pyrite-type TiO2 in Pa-3 by GW (G0W0 from PBE) → calculated E_g 2.51 eV; vs lab value: TiO2 (anatase, I41/amd): band gap 3.29 eV